DFT results

crystal & space group & system & functional & remark & result \\
\hline
dissociation of cyclo[CH2CH2CH2CHCHCH]* into chd* and H* on the Rh(211) surface & - & chd: 1,3-cyclohexadiene & r²SCAN+rVV10//rev-vdW-DF2 & the same calculation in rev-vdW-DF2 missed its lab check; the slab's lower magnetic state isn't used & ETS − EIS, with the adsorbed reactant as initial state 0.26 eV \\
TiSi2 (titanium disilicide) & #70 & vacancy-mediated Si self-diffusion jump, 2.52 Å jump with fractional vector 0.25, 0.07, 0.25, with a the shortest axis and c the longest & LAK + a wind-force scattering model & the same calculation in r2SCAN missed its lab check; its sign is often wrong in transition metals & K (= Z*w·ρ, j ∥ jump direction, negative along the electron flow) -50 μΩ cm \\
amorphous In-Ga-Zn oxide (In:Ga:Zn = 3:1:1) & - & In atom (neighbours O at 2.05, 2.10, 2.15, 2.22 and 2.22 Å; nearest metal Ga at 3.15 Å; 4.66 Å from the defect) at an O vacancy (charge +1; the missing O was bonded to 4 In; nearest metals In at 2.1 Å, In at 2.2 Å, In at 2.5 Å, In at 2.6 Å and In at 3.6 Å) & HSE06 on r²SCAN geometries & not checked against measurements; a learned potential made the glass; the structure isn't a minimum in HSE06; this method's Ga and In couplings were 30 to 70% too small in two measured radicals; the isotropic part lacks core polarization; this form is never the stable one in HSE06 & A_iso(¹¹⁵In) 119 MHz; principal ¹¹⁵In hyperfine coupling constant of least magnitude 114 MHz; principal value of A(¹¹⁵In) with the second-largest magnitude 114 MHz; principal hyperfine parameter Aii of ¹¹⁵In (largest in magnitude) 131 MHz \\
amorphous indium zinc oxide (In:Zn = 2:1 in atomic ratio) with interstitial hydrogen & - & - & DD-PBE0 + transition-state theory with r²SCAN prefactors & a learned potential made the glass; the activation energy is too high, to judge by measurements & standard deviation across samples of the Arrhenius activation energy of defect diffusion, charge state +1, 100 to 400 °C 0.20 eV \\